DFT results

PbSiGe2 (R3m), (11-20) surface, slab thickness = 8.5 Å; DFT-PBE; work function Φ: 4.53 eV